Calculated properties

MgCr2O4 (Cmcm); r2SCAN+U; magnetic moment per atom: 0.00 Bohr magnetons per atom
Os$_{2}$Ta$_{2}$Ti (I4/mmm, no. 139); DFT (PBE); density ρ: 16.31 g/cm³; ΔE vs. competing phases: 22 meV per atom; energy of cohesion: 8.13 eV/atom; DOS at E$_{F}$: 0.49 per eV per atom